Calculated properties

DFT-r2SCAN gives a (101)-oriented surface of Fe-Bi compound FeBi2 [I4/mcm, tetragonal] (8.7 Å film) a WF of 3.97 eV.
DFT-r2SCAN predicts that Pb substituting for Sb (site 1 of 2) in MnCoSb [Fm-3m] (1 in 8) has a density of states within about 0.4 eV of the Fermi energy of 0.433 states/eV per atom, a degree of spin polarisation around EF of 20.38 %, a total spin moment per cell of 34.84 μ_B and a largest atomic spin magnetic moment of 4.102 μ_B.
DFT-PBEsol predicts that the neutral Cd_i defect in cadmium antimonide (CdSb2) [I4122, tetragonal] (24-atom cell) has a density of states within about 0.4 eV of the Fermi energy of 0.259 states/eV per atom.
DFT-r2SCAN predicts that the (110) surface of BaSrAgBi [F-43m] (8.6 Å film) has a surface energy of 0.49 J/m^2.
HSE06+D3 predicts that a 2D form of strontium magnesium bismuth iodide (SrMgBiI) [R-3m, rhombohedral] (1 layer) has a computed band gap Eg of 1.91 eV.
DFT-PBEsol gives the neutral V_Fe defect (next to 6 Co and 2 Ni) in Fe-Co-Ni compound Fe4Co3Ni [Pmmm, orthorhombic] (32-atom cell, from the pure elements) a formation energy of 1.53 eV.
DFT-PBEsol predicts that sodium tin selenide (Na4SnSe4) [P-421c, tetragonal] has a V/N of 26.6 Å³ per atom.
HSE06+D3(BJ) gives tantalum niobium sulfide (TaNbS4) [Pm, monoclinic] (remark: doubtful: the cells may differ in a second way, such as a distortion that only some of them made, so their differences needn't come from the stated change) a density of states within about 0.4 eV of the Fermi energy of 0.470 states/eV per atom.
r²SCAN+rVV10 gives the (100) surface of YCoGe2 [Cmcm] (10.2 Å film) a computed band gap Eg of 0.00 eV.
r²SCAN+SOC predicts that a (100)-oriented surface of bismuth copper oxide (Bi2CuO4) [I4/mmm, tetragonal] (3.9 Å film) has a density of states within about 0.2 eV of the Fermi energy of 0.208 states/eV per atom.
DFT-r2SCAN predicts that a (110)-oriented surface of Mo-Co-Al compound MoCo2Al [Fm-3m, cubic] (8.2 Å film) has a density of states within about 0.2 eV of the Fermi energy of 0.697 states/eV per atom, a degree of spin polarisation around EF of 24.01 % and a largest atomic spin magnetic moment of 1.302 μ_B.
r²SCAN+D3(BJ) gives the (110) surface of Fr3IrF6 [Fm-3m] (10.2 Å film) an ionization potential of 3.72 eV.
DFT-PBEsol predicts that strontium nickel silver germanide (SrNiAgGe) [P4/nmm, tetragonal] has a compression modulus of 54 GPa.
HSEsol gives a (110)-oriented surface of Pt-Pd compound Pt3Pd2 [I4/mmm, tetragonal] (3.9 Å film) a WF of 5.67 eV.
DFT-PBEsol predicts that the Pt_Pd defect (site 2 of 2) in Pd-Al compound Pd2Al [Pnma, orthorhombic] (1 in 16) has a ΔE_sub of -0.14 eV.
DFT-r2SCAN predicts that the neutral In_i defect in indium telluride (In7Te) [Fm-3m, cubic] (32-atom cell) has a largest host-atom relaxation distance of 0.886 Å.
DFT-r2SCAN predicts that magnesium ruthenium oxide (MgRuO4) [P21/c, monoclinic] has a density of states within about 0.4 eV of the Fermi energy of 0.642 states/eV per atom.
TASK gives the Al_Ga defect (site 6 of 7) in InGa7PSb7 [Cm, monoclinic] (1 in 14) a computed max. energy gap near EF of 0.831 eV and a computed HOMO-LUMO gap of 0.831 eV.
DFT-HSE06 gives a (100)-oriented surface of Sr-In-Bi compound SrIn2Bi [Pmmn, orthorhombic] (9.7 Å film) a computed band gap Eg of 0.00 eV.
optB86b-vdW predicts that potassium hafnium hydride (K2HfH6) [P-62m, hexagonal] has a V/N of 12.4 Å³ per atom.
DFT-r2SCAN gives the neutral H_i defect in lanthanum zinc manganese germanide (La2Zn3MnGe4) [P-4m2, tetragonal] (30-atom cell, from the pure elements) a formation energy of 0.46 eV.
r²SCAN+D3(BJ) predicts that LaHCl2 [R3m] has a lattice constant a of 4.037 Å and a unit cell dimension c of 19.32 Å.
DFT-r2SCAN gives the neutral V_Cu defect in cesium gold copper arsenide (Cs4AuCuAs2) [C2/m, monoclinic] (32-atom cell, from the pure elements) a formation energy of 0.93 eV.
SCAN+rVV10 predicts that Ba5SnS6 [C2/m] has a computed band gap Eg of 2.18 eV.